Within harmonic transition-state theory on rev-vdW-DF2, CHC* dissociation to C2* + H* at the (110) surface of molybdenum (remark: this method missed its lab check on barriers) is found to have a log10 of the forward rate constant in s⁻¹ (200 °C) of 3.8, a log10 of the forward rate constant in s⁻¹ (300 °C) of 5.5, a log10 of the forward rate constant in s⁻¹ (400 °C) of 6.6 and a log10 of the backward rate constant in s⁻¹ (300 °C, per site at unit coverages) of 3.4.
Within PBEsol ΔSCF on r2SCAN+rVV10 geometries, a C atom (bonded to H, 2 C and Ru; C-C 1.42 to 1.51 Å, C-Ru 2.21 Å; one of 3 alike) of intact adsorbed (benzene)(1,3-cyclohexadiene)ruthenium on O-precovered Ru(0001) (0.25 ML, hcp sites, 2×2) (surface coverage 0.99 nm⁻²) (remark: its lab check passed, but had no case like this; the hole is probably overscreened in this small cell) is found to have a core-level C 1s binding energy (from the Fermi level, calibrated to one measured line) of 284.07 eV.
Within CCSD(T)//ωB97X-D3(BJ), the electron-induced loss of a singly charged fluorine cation from gas-phase WH2F4 leaving neutral WH2F3 and 2 free electrons (remark: not checked against measurements) is found to have a thermochemical threshold energy at 0 K of 22.15 eV.
the first transition state for H3PO4-assisted hydrolysis of the Si–N bond in the silicon nitride cluster model Si(NH2)F2-NHSiH3 in aqueous solution (3 further explicit waters, etchant at 1 mol/L, associative path; at this point: Si-O forms) was studied in ωB97M-V/SMD//B3LYP-D4, where its Si-N Wiberg bond order (bond to the leaving group) equals 0.89, its intrinsic atomic orbital charge on the central Si equals 2.00 e, its intrinsic atomic orbital charge on the leaving N equals -1.20 e and its Si-O Wiberg bond order (forming bond) equals 0.08.
a-In-Zn-O (In:Zn = 5:1) containing an H_i defect (independent structural model 6 with 174 atoms) was studied in HSE06 (remark: a learned potential made the glass; not checked against measurements; the RPA puts such levels lower in energy), where its transition level below conduction band (+1/-1, between each charge's most stable site, counting only the hydride at -1) equals -1.30 eV and its transition level below conduction band (+1/-1, between each charge's most stable site) equals -1.18 eV.
The etch step (*Si)3SiH + HBr(g) → (*Si)2SiHBr + *SiH (HBr breaking the Si-Si back bond) on Si(111) with one H on each top Si atom (1.15 nm^2 surface supercell) was studied in r2SCAN+rVV10, where its Si-Br distance at the transition state (a bond that the reaction forms) equals 3.04 Å, its Si-H distance at the transition state (a bond that the reaction forms) equals 1.70 Å, its Br-H distance at the transition state (a bond that the reaction breaks) equals 2.19 Å, its Si-Si distance at the transition state (a bond that the reaction breaks) equals 2.80 Å and its lower bound on the transition state's imaginary frequency equals 350 cm-1.
Within LAK on r2SCAN geometries, a Zn atom (bonded to 5 O; 3.62 Å from the defect) at interstitial H (charge -1; as a hydroxyl; nearest metals In at 2.4 Å, In at 2.6 Å, In at 2.6 Å, Ga at 2.7 Å and In at 3.0 Å) in amorphous In-Ga-Zn-O (In:Ga:Zn = 5:1:3) (remark: such values missed their lab check; a learned potential made the glass; the structure isn't a minimum in HSE06; it may ionize in a larger cell; metals trap two of the electrons, and in HSE06 such forms are almost never as stable as charge +1) is found to have a quadrupole coupling C_Q of ⁶⁷Zn of 20.4 MHz.
Within r2SCAN+rVV10, wurtzite AlN with Ca on 12.5% of the cation sites and Ti on 12.5% of the cation sites (stress-free, one quasi-random Al36Ca6Ti6N48 cell, lowest unconstrained path found for polarization reversal in 48 formula units) is found to have a volume per cation site (at the transition state) of 22.93 Å³, a c/a ratio (at the transition state) of 1.568 and a computed band gap (at the transition state) of 1.46 eV.
Within r2SCAN-D4/SMD//B3LYP-D4, Si-Ge bond breaking by HF(aq) in SiGe modeled as a SiH2F-GeH3 cluster (plus 3 explicit H2O, etchant conc. 1 M, proceeding associatively) (remark: this method missed its lab check) is found to have a Gibbs energy of the product complex relative to the separated reactants (25 °C) of -70.7 kJ/mol.
An ordered monolayer of the thiol C10H5F17S (R-SH → RS* + H*, R = 1H,1H,2H,2H-perfluorodecyl, H* on a surface anion) on bare monoclinic HfO2(001) substrate was studied in BEEF-vdW on rev-vdW-DF2 geometries (remark: this kind of calculation missed its lab check), where its packing density with the lowest energy per molecule (out of 1.9, 2.53 and 3.79) equals 1.90 molecules/nm².
Within r2SCAN + Boltzmann transport with a constant relaxation time, orthorhombic lithium barium germanide (LiBaGe2) (space group Pnma) (r²SCAN geometry, b < a < c setting) (remark: this method missed its lab check on Hall coefficients for a constant mean free path; the mean Hall coefficient's sign depends on the scattering that is assumed; so anisotropic that a polycrystal's value can lie far from the mean) is found to have an ordinary weak-field Hall coefficient at 295 K (negative if electron-like) (field along a) of 4.10 ×10⁻¹⁰ m³/C, an ordinary weak-field Hall coefficient at 295 K (negative if electron-like) (field along b) of 1.71 ×10⁻¹⁰ m³/C, an ordinary weak-field Hall coefficient at 295 K (negative if electron-like) (field along c) of 3.10 ×10⁻¹⁰ m³/C and an ordinary weak-field Hall coefficient at 295 K (negative if electron-like) (averaged over directions) of 2.97 ×10⁻¹⁰ m³/C.
Within HSE06-D3//r2SCAN+rVV10, HCl adsorbed on bare NiO(100) (coverage 0.73 per nm², reacted: split into Cl (on Ni) and H (on O), 1 Cl-H bond opened) (remark: not checked against measurements; no Hubbard U) is found to have a reactive adsorption energy from the gas (negative if exothermic) of -1.31 eV.
Within rev-vdW-DF2//r2SCAN+rVV10, originally unterminated anatase TiO2(101) in which 1.7 oxygen atoms per nm² have each been exchanged for 2 fluorine (1.16 nm^2 surface supercell) is found to have a shift of the vacuum level from the unmodified surface (against the potential deep in the slab) of 0.69 eV.
Within ωB97X-D3(BJ), gaseous MoPhF5⁻ (doublet, anion of: pentafluoro(phenyl)molybdenum) is found to have a zero-point energy of 2.756 eV.
CH3CH2CHC adsorbed on Si-terminated TiSi(210) (axes b < c < a) was studied in rev-vdW-DF2, where its shortest bond from adsorbate C to surface Si equals 1.91 Å, its shortest bond from adsorbate C to surface Ti equals 2.07 Å and its longest C-C bond length within the adsorbate equals 1.53 Å.
Within r2SCAN, an O vacancy capturing one H in amorphous In-Zn-O (In:Zn = 2:1) (q = +1, H–In = 1.86 Å, H–Zn = 2.14 Å, nearest O at 2.62 Å from H) (remark: a learned potential made the glass; this method's wavenumbers just missed their lab check) is found to have a highest harmonic wavenumber of H of 1276 cm-1 and a Bader charge of H of -0.46 e.
neutral aqueous hydrolysis of the Si-O bond in the HSQ model cluster SiH(OSiH3)2-OSiH3 (model with 3 extra explicit waters, reacting associatively in pure water) was studied in PBE0-D3(BJ)/SMD//B3LYP-D4 (remark: this method missed its lab check), where its Gibbs energy barrier at 25 °C (largest rise from the reactants or any minimum reached first) equals 80.3 kJ/mol and its log10 of the Eyring rate per bond in s⁻¹ (25 °C, in pure water) equals -1.3.
The band of the rock of CH3 bonded to N (mixed with the antisymmetric deformation of CH3 bonded to N; the highest in wavenumber of 3 such; 2 modes per cell) at the reacting site before the step O-H* + O-Hf(C5H5)(NMe2)2* → (O)2Hf(C5H5)(NMe2)* + HNMe2 (earlier: HfCp(NMe2)3 binds at O-H and loses NMe2 as HNMe2) on OH-terminated amorphous SiO2 (4.1 OH nm⁻²) (supercell cross-section 1.5 nm²) was studied in PBEsol (remark: not checked against measurements; one small patch, and a learned potential made the glass; rough, from few k-points), where its infrared intensity (per cell, summed over both in-plane directions) equals 55 km/mol.
Within rev-vdW-DF2, CH2C(CH2)C(CH2)CH2 on the Ru/Si-terminated CsCl-type RuSi(110) surface is found to have a shortest bond from adsorbate C to surface Ru of 2.28 Å and a longest C-C bond length within the adsorbate of 1.47 Å.
the gas-phase dissociation NbF3 → NbF2 + F was studied in CCSD(T)//ωB97X-D3(BJ) (remark: not checked against measurements; a ground state's spin is unsure), where its bond dissociation energy at 0 K equals 5.66 eV.
A Zn atom (neighbours O at 1.92, 2.13 and 2.14 Å; H at 1.64 Å; nearest metal In at 2.95 Å; 1.64 Å from the defect) at an O vacancy holding one H (charge +1; as H on metal; the missing O was bonded to 1 In, 1 Ga and 2 Zn; nearest metals Zn at 1.8 Å, In at 2.2 Å, Zn at 2.3 Å, Zn at 3.0 Å and Ga at 3.1 Å) in amorphous InGaZnO4 (cooled at 3 K/ps) was studied in r2SCAN (remark: such values missed their lab check; a learned potential made the glass), where its quadrupole coupling C_Q of ⁶⁷Zn equals -29.7 MHz and its field-gradient asymmetry η equals 0.19.
vacancy-compensated Al-doped Pca2₁ Hf0.5Zr0.5O2, Al on 6.25% of cation sites and vacancies on 1.56% of O sites (one Hf15Zr15Al2O63 quasi-random supercell as a single-domain (001) film, equibiaxial strain of -3%, Voigt axes set with 1 on the long axis and 3 on the polarization vector counted from the fluorite structure) was studied in PBEsol (remark: not checked against measurements), where its elastic constant C44 equals 74 GPa, its elastic constant C55 equals 80 GPa and its elastic constant C66 equals 127 GPa.
an isolated neutral Cr–Mn atom pair (most stable electronic state found, E = 0 for the dissociated atoms) was studied in scalar-relativistic r2SCAN (remark: not checked against measurements), where its interaction energy (0.2 Å apart) equals 11084.3 eV, its interaction energy (0.25 Å apart) equals 6755.1 eV, its interaction energy (0.3 Å apart) equals 4318.6 eV, its interaction energy (0.35 Å apart) equals 2903.6 eV, its interaction energy (0.4 Å apart) equals 2047.3 eV and its interaction energy (0.45 Å apart) equals 1492.0 eV.
B(OEt)3 adsorbed on bare Cu(111) (undissociated, 0.67 molecules/nm²) was studied in vdW-DF2 (remark: the same calculation in r2SCAN+rVV10 missed its lab check), where its adsorption energy (negative if bound) equals -0.73 eV.
Within ωB97M-V//ωB97X-D3(BJ), gaseous HOCO (name: hydroxyformyl radical) is found to have a change in the cation's energy on relaxing from the neutral's geometry of -2.17 eV and a change in the anion's energy on relaxing from the neutral's geometry of -0.57 eV.
Within r2SCAN, Si on Ta's site next to a vacancy of Ta in Ta (space group Im-3m) (in the lowest form on its migration path) (remark: a rival form or path lies close; the same calculation in PBEsol missed its lab check) is found to have a lowest principal value of the elastic dipole (positive if it expands the crystal) of -17.7 eV, a middle principal value of the elastic dipole (positive if it expands the crystal) of -17.7 eV and a highest principal value of the elastic dipole (positive if it expands the crystal) of -16.8 eV.
gaseous HfF3 (10 Pa in 100 Pa of N2) was studied in unimolecular rate theory on ωB97M(2)//PBE0-D3(BJ) (remark: the same calculation in ωB97M-V missed its lab check on main-group rates), where its log10 of an upper bound on the total one-step unimolecular decomposition rate in s⁻¹ (100 °C) equals -74.8, its log10 of an upper bound on the total one-step unimolecular decomposition rate in s⁻¹ (200 °C) equals -56.1, its log10 of an upper bound on the total one-step unimolecular decomposition rate in s⁻¹ (300 °C) equals -44.0 and its log10 of an upper bound on the total one-step unimolecular decomposition rate in s⁻¹ (400 °C) equals -35.6.
Within transition-state theory on rev-vdW-DF2//r2SCAN+rVV10, the reaction H* + H* → H2(g) (recombinative desorption) at two neighbouring top atoms (Sc-H and Ga-H) on GaN(0001):H (0.75 ML H coverage, 1.05 nm² surface cell) (remark: r2SCAN+rVV10 missed its lab check on barriers) is found to have a log10 of the rate constant of crossing the barrier in s⁻¹ (700 °C) of 8.6, a log10 of the rate constant of crossing the barrier in s⁻¹ (900 °C) of 9.3 and a log10 of the rate constant of crossing the barrier in s⁻¹ (1100 °C) of 9.9.
Within ωB97X-D3(BJ), gaseous PbF2⁺ (doublet, cation of: lead difluoride) is found to have a Hirshfeld charge on the Pb atom of 1.28 e, a Hirshfeld charge on each F atom of -0.14 e, a Hirshfeld spin population on the Pb atom of 0.33 and a Hirshfeld spin population on each F atom of 0.33.
S trapped at a vacancy in cubic Ir (space group Fm-3m) (S in 8-fold Ir coordination) was studied in r2SCAN (remark: not checked against measurements; the small cell strains the interstitial, raising its energy), where its binding energy of interstitial S to the vacancy (positive if they attract, without zero-point energy) equals 4.19 eV and its binding energy of interstitial S to the vacancy (positive if they attract, with zero-point energy) equals 4.23 eV.
Within DD-r2SCAN, Cu(In) in indium phosphide (InP) (ground-state configuration in each charge state) is found to have a lowest principal value of the elastic dipole (positive if it expands the crystal) (charge 0) of -9.6 eV, a middle principal value of the elastic dipole (positive if it expands the crystal) (charge 0) of -9.6 eV and a highest principal value of the elastic dipole (positive if it expands the crystal) (charge 0) of -3.9 eV.
Within RPBE on rescaled r2SCAN geometries, a free-standing 1.21 nm thick (100) film of TaAs (space group I41md) (7 atomic layers, 300 K, current along [010]) (remark: not checked against measurements; functionals differ widely on its moments) is found to have a ballistic conductance per width (Fermi level shifted by -0.2 eV) of 3.58 G₀/nm, a ballistic conductance per width (Fermi level shifted by -0.1 eV) of 3.31 G₀/nm, a ballistic conductance per width (Fermi level shifted by +0.1 eV) of 2.41 G₀/nm and a ballistic conductance per width (Fermi level shifted by +0.2 eV) of 2.68 G₀/nm.